Calculated properties

When the band of the antisymmetric C-H stretch of CH2 bonded to C and N (2 modes per cell) at the reacting site before the step O-SiH2(NEt2)* + H2O → O-SiH2(OH)* + HNEt2 (earlier: SiH2(NEt2)2 binds at O-H and loses NEt2 as HNEt2) on amorphous InGaZnO4 surface model (OH coverage = 6.9 nm⁻²) (1.2 nm² supercell) is calculated with r²SCAN+rVV10 (remark: one small patch, and a learned potential made the glass), the mean length of the stretching bonds is 1.096 Å and the Cartesian force constant between the bond's two atoms (along the bond) is 28.9 eV/Å².

We ran rev-vdW-DF2 on the band of the C-H stretch of CH3 bonded to N (the lower in wavenumber of 2 such; one mode per cell) at the reacting site after the step SiMe3(NMe2) → SiMe3* + NMe2* on Ru(0001), with a quarter layer of O in hcp hollows (2×2) (1.0 nm² cell) (remark: the product may have lower forms) and found that its mean length of the stretching bonds is 1.135 Å.

We ran r²SCAN+rVV10 on the band of the O-H stretch of weakly hydrogen-bonded OH bonded to Si (the higher in wavenumber of 2 such; 4 modes per cell) on hydroxylated α-cristobalite SiO2(101) (single silanols, 4.9 OH/nm²) (1.6 nm² supercell) and found that its mean length of the stretching bonds is 0.964 Å, its Cartesian force constant between the bond's two atoms (along the bond) is 48.8 eV/Å² and its hydrogen-bond length from H to O is 2.54 Å.

When the band of the C-C stretch of CH bonded to two C and Ru (the lower in wavenumber of 2 such; one mode per cell) at the reacting site after the step RuCp2 → Ru(C5H5)* + C5H5* on adsorbate-free Al(111) (1.1 nm² supercell) is calculated with DFT-PBEsol (remark: the product may have lower forms), the mean length of the stretching bonds is 1.432 Å.

When the band of the antisymmetric Hf-O stretch of O bonded to three Hf (the 2nd highest in wavenumber of 3 such; one mode per cell) at the reacting site after the step O-H* + O-HfCl3* → (O)2HfCl2* + HCl (earlier: HfCl4 binds at O-H and loses Cl as HCl; one surface proton had also moved) on hydroxylated m-HfO2(001) with 7.6 bridging OH/nm² (1.1 nm² supercell) is calculated with rev-vdW-DF2 (remark: the product may have lower forms), the mean length of the stretching bonds is 2.051 Å.

We ran rev-vdW-DF2 on the band of the C-C stretch of CH bonded to two C and Ru (the lower in wavenumber of 2 such; one mode per cell) at the reacting site after the step Si-H* + RuCp2 → Si-Ru(C5H5)* + CpH on H-terminated Si(100)-(2×1) (one H per dimer atom) (1.2 nm² supercell) (remark: the product may have lower forms) and found that its mean length of the stretching bonds is 1.436 Å.

We ran r²SCAN+rVV10 on the band of the antisymmetric N-H stretch of NH2 bonded to Hf (2 modes per cell) at the reacting site before the step N-H* + N-Hf(NH2)3* → (N)2Hf(NH2)2* + NH3 (earlier: HfCl4 binds at N-H and loses Cl as HCl, then NH3 replaces the grafted group's Cl with NH2, releasing HCl (three times)) on AlN(10-10) with all Al on-top sites singly occupied by NH2 and all N on-top sites by H (0.9 nm² supercell) and found that its mean length of the stretching bonds is 1.013 Å and its Cartesian force constant between the bond's two atoms (along the bond) is 41.5 eV/Å².

When the band of the symmetric N-H stretch of hydrogen-bonded NH2 bonded to Si (one mode per cell) at the reacting site after the step N-H* + SiMe3(NMe2) → N-SiMe3* + HNMe2 on a-Si3N4 with 4.3 NH2 sites/nm² and 4.3 NH sites/nm² (1.2 nm² supercell) is calculated with DFT-PBEsol (remark: one small patch, and a learned potential made the glass; the product may have lower forms), the mean length of the stretching bonds is 1.030 Å.

When the band of the O-H stretch of hydrogen-bonded OH bonded to two Al (the lower in wavenumber of 2 such; one mode per cell) on amorphous Al2O3 surface model (OH coverage = 7.2 nm⁻²) (1.1 nm² supercell) is calculated with DFT-PBEsol (remark: one small patch, and a learned potential made the glass), the mean length of the stretching bonds is 1.004 Å.

We ran rev-vdW-DF2 on the band of the symmetric Rh-N stretch of N bonded to two C and two Rh (mixed with the motion of the slab's own bonds; one mode per cell) at the reacting site after the step SiMe3(NMe2) → SiMe3* + NMe2* on adsorbate-free Rh(111) (1.0 nm² supercell) (remark: the product may have lower forms) and found that its mean length of the stretching bonds is 2.099 Å.

We ran DFT-PBEsol on the band of the Mo-O stretch of O bonded to C and three Mo (mixed with the skeletal bend at Mo bonded to 10 Mo and O; the lower in wavenumber of 2 such; one mode per cell) at the reacting site before the step OMe* → H2C=O* + H* (earlier: OMe is adsorbed alone) on bare Mo(110) (1.1 nm² cell) and found that its mean length of the stretching bonds is 2.202 Å.

When the band of the symmetric C-H stretch of CH2 bonded to C and Zn (one mode per cell) at the reacting site after the step ZnEt2 → ZnEt* + Et* on bare Ir(111) (1.0 nm² cell) is calculated with rev-vdW-DF2 (remark: the product may have lower forms), the mean length of the stretching bonds is 1.103 Å.

When the band of the Si-N stretch of NH bonded to Ga and Si (mixed with the skeletal bend at Si bonded to three C and N; one mode per cell) at the reacting site after the step N-H* + SiMe3(NMe2) → N-SiMe3* + HNMe2 on GaN(10-10) with all Ga on-top sites singly occupied by NH2 and all N on-top sites by H (1.0 nm² supercell) is calculated with rev-vdW-DF2 (remark: the product may have lower forms), the mean length of the stretching bonds is 1.751 Å.

We ran r²SCAN+rVV10 on the band of the S-H stretch of weakly hydrogen-bonded SH bonded to Ge (2 modes per cell) at the reacting site before the step S-H* + MoO2Cl2 → S-MoO2Cl* + HCl on Ge(100)-(2×1), with one SH and one H on each dimer, and every SH on the same side of the row (1.3 nm² cell) and found that its mean length of the stretching bonds is 1.347 Å, its Cartesian force constant between the bond's two atoms (along the bond) is 24.4 eV/Å² and its hydrogen-bond length from H to S is 2.83 Å.